Calculated properties

r²SCAN run on trigonal LuCuS2 in No. 156 finished: maximum Pockels coefficient r_max = 3.21 pm/V, maximum n³r = 66.1 pm/V, maximum n³r/ε with ε along the applied field = 6.54 pm/V
r²SCAN run on sodalite-type Mg4P6N12S finished: maximum Pockels coefficient r_max = 1.05 pm/V, maximum n³r = 7.44 pm/V, maximum n³r/ε with ε along the applied field = 1.01 pm/V, RI = 1.921
r²SCAN run on tetragonal BeZnSi2P4 in No. 82 finished: maximum Pockels coefficient r_max = 1.72 pm/V, maximum n³r = 47.5 pm/V, maximum n³r/ε with ε along the applied field = 4.49 pm/V
r²SCAN and r²SCAN+rVV10 run on orthorhombic AgAlTeSe in No. 24 finished: maximum Pockels coefficient r_max = 3.00 pm/V, maximum n³r = 54.2 pm/V, maximum n³r/ε with ε along the applied field = 5.96 pm/V
r²SCAN run on CuAl5Se8 in C2 finished: maximum Pockels coefficient r_max = 1.75 pm/V, maximum n³r = 25.2 pm/V, maximum n³r/ε with ε along the applied field = 3.00 pm/V
r²SCAN run on tetragonal SrLaGaO4 in No. 107 finished: maximum Pockels coefficient r_max = 3.20 pm/V, maximum n³r = 28.7 pm/V, maximum n³r/ε with ε along the applied field = 1.38 pm/V
r²SCAN and r²SCAN+rVV10 run on triclinic ZnInAlTeSe3 in No. 1 finished: maximum Pockels coefficient r_max = 5.95 pm/V, maximum n³r = 110 pm/V, maximum n³r/ε with ε along the applied field = 10.7 pm/V
r²SCAN run on orthorhombic MoO3 in No. 33 finished: maximum Pockels coefficient r_max = 32.2 pm/V, maximum n³r = 549 pm/V, maximum n³r/ε with ε along the applied field = 8.20 pm/V
r²SCAN and r²SCAN+rVV10 run on tetragonal Ba4SnTe5 in No. 79 finished: maximum Pockels coefficient r_max = 8.40 pm/V, maximum n³r = 135 pm/V, maximum n³r/ε with ε along the applied field = 11.1 pm/V
r²SCAN and r²SCAN+rVV10 run on CuAlP2S6 in R3 finished: maximum Pockels coefficient r_max = 1.73 pm/V, maximum n³r = 15.2 pm/V, maximum n³r/ε with ε along the applied field = 3.07 pm/V
r²SCAN and r²SCAN+rVV10 run on triclinic ZnIn2TeSe3 in No. 1 finished: maximum Pockels coefficient r_max = 6.20 pm/V, maximum n³r = 124 pm/V, maximum n³r/ε with ε along the applied field = 11.4 pm/V
r²SCAN and r²SCAN+rVV10 run on Cd3ZnSe4 in P-43m finished: maximum Pockels coefficient r_max = 4.08 pm/V, maximum n³r = 68.1 pm/V, maximum n³r/ε with ε along the applied field = 6.92 pm/V, RI = 2.555
r²SCAN run on tetragonal Hf3SiO8 in No. 121 finished: maximum Pockels coefficient r_max = 1.94 pm/V, maximum n³r = 17.5 pm/V, maximum n³r/ε with ε along the applied field = 0.89 pm/V
r²SCAN run on monoclinic BiVO4 in No. 5 finished: maximum Pockels coefficient r_max = 12.7 pm/V, maximum n³r = 117 pm/V, maximum n³r/ε with ε along the applied field = 7.43 pm/V
r²SCAN run on pabstite (BaSnSi3O9) finished: maximum Pockels coefficient r_max = 1.01 pm/V, maximum n³r = 4.66 pm/V, maximum n³r/ε with ε along the applied field = 0.65 pm/V
r²SCAN run on tetragonal AgZn2AlSe4 in No. 121 finished: maximum Pockels coefficient r_max = 2.83 pm/V, maximum n³r = 45.2 pm/V, maximum n³r/ε with ε along the applied field = 4.91 pm/V
r²SCAN run on trigonal ordered In0.25Ga0.75N in No. 156 finished: maximum Pockels coefficient r_max = 1.39 pm/V, maximum n³r = 20.9 pm/V, maximum n³r/ε with ε along the applied field = 1.92 pm/V
r²SCAN run on Ag2CdSiSe2S2 in Fmm2 finished: maximum Pockels coefficient r_max = 3.17 pm/V, maximum n³r = 50.8 pm/V, maximum n³r/ε with ε along the applied field = 5.33 pm/V
r²SCAN run on langasite-type Sr3Ga3TaSi2O14 finished: maximum Pockels coefficient r_max = 0.52 pm/V, maximum n³r = 2.97 pm/V, maximum n³r/ε with ε along the applied field = 0.26 pm/V
r²SCAN and r²SCAN+rVV10 run on tetragonal Ba2GeTe2F2 in No. 115 finished: maximum Pockels coefficient r_max = 6.50 pm/V, maximum n³r = 125 pm/V, maximum n³r/ε with ε along the applied field = 8.75 pm/V
r²SCAN run on orthorhombic ordered ZnSn0.5Si0.5N2 in No. 31 finished: maximum Pockels coefficient r_max = 0.60 pm/V, maximum n³r = 8.09 pm/V, maximum n³r/ε with ε along the applied field = 0.73 pm/V
r²SCAN run on Ca3MoN4 in Pmn21 finished: maximum Pockels coefficient r_max = 1.64 pm/V, maximum n³r = 18.4 pm/V, maximum n³r/ε with ε along the applied field = 1.44 pm/V
r²SCAN run on MgAl10O16 in R3m finished: maximum Pockels coefficient r_max = 0.14 pm/V, maximum n³r = 0.73 pm/V, maximum n³r/ε with ε along the applied field = 0.09 pm/V
r²SCAN and r²SCAN+rVV10 run on GeF2 in P212121 finished: maximum Pockels coefficient r_max = 6.64 pm/V, maximum n³r = 35.0 pm/V, maximum n³r/ε with ε along the applied field = 1.67 pm/V